Computed values

1. gas-phase dissociative electron attachment e⁻ + PMe2(NiPr2) → PMe2 + NiPr2⁻: B2GP-PLYP-D3(BJ)//ωB97X-D3(BJ) (remark: not checked against measurements) thermochemical threshold at 0 K 2.15 eV
2. the gas-phase dissociative electron attachment e⁻ + Cu(nacnac)(OH2) → Cu(OH2) + nacnac⁻, nacnac: N,N'-dimethyl-2,4-pentanediiminato: B2GP-PLYP-D3(BJ)//ωB97X-D3(BJ) (remark: not checked against measurements) thermochemical threshold at 0 K 2.10 eV
3. gas-phase dissociative ionization e⁻ + GaMe(NMe2)2 → GaMe(NMe2) + NMe2⁺ (rearranged) + 2 e⁻: ωB97M-V//ωB97X-D3(BJ) (remark: not checked against measurements) thermochemical threshold at 0 K 8.95 eV
4. gas-phase dissociative electron attachment e⁻ + MnCp(CO)(SMe2) → MnCp(CO)⁻ + Me2S: PBE0-D3(BJ)//ωB97X-D3(BJ) (remark: not checked against measurements) thermochemical threshold at 0 K 0.05 eV
5. gas-phase dissociative electron attachment e⁻ + Y(NHMe)3 → Y(NHMe)2 + NHMe⁻: r2SCAN-D4//ωB97X-D3(BJ) (remark: not checked against measurements) thermochemical threshold at 0 K 3.31 eV
6. gas-phase ion-pair formation e⁻ + CoCp(thf) → CoCp⁻ + THF⁺ + e⁻, thf: tetrahydrofuran: r2SCAN-D4//ωB97X-D3(BJ) (remark: not checked against measurements; a structure keeps a stray imaginary mode) thermochemical threshold at 0 K 9.14 eV
7. gas-phase dissociative electron attachment e⁻ + YEt2(OH) → YEt2 + OH⁻: B2GP-PLYP-D3(BJ)//ωB97X-D3(BJ) (remark: not checked against measurements) thermochemical threshold at 0 K 3.83 eV
8. gas-phase ion-pair formation e⁻ + ZrCl3(hfac) → ZrCl3⁺ + hfac⁻ + e⁻, hfac: hexafluoroacetylacetonato: ωB97M-V//ωB97X-D3(BJ) (remark: not checked against measurements) thermochemical threshold at 0 K 8.94 eV
9. gas-phase dissociative electron attachment e⁻ + AlMe2(CH2Ph) → AlMe2 + CH2Ph⁻: CCSD(T)//ωB97X-D3(BJ) (remark: not checked against measurements) thermochemical threshold at 0 K 2.19 eV
10. gas-phase dissociative ionization e⁻ + SbCl2(OSiMe3) → SbCl2⁺ + OSiMe3 + 2 e⁻: r2SCAN-D4//ωB97X-D3(BJ) (remark: not checked against measurements) thermochemical threshold at 0 K 12.01 eV
11. gas-phase dissociative electron attachment e⁻ + V(SiMe3)Cl3 → V(SiMe3)Cl2⁻ + Cl: B2GP-PLYP-D3(BJ)//ωB97X-D3(BJ) (remark: not checked against measurements; spin-contaminated) thermochemical threshold at 0 K 1.17 eV
12. gas-phase dissociative ionization MoCl5(thf) + e⁻ → MoCl4(thf) + Cl⁺ + 2 e⁻, thf: tetrahydrofuran: r2SCAN-D4//ωB97X-D3(BJ) (remark: not checked against measurements) thermochemical threshold at 0 K 15.13 eV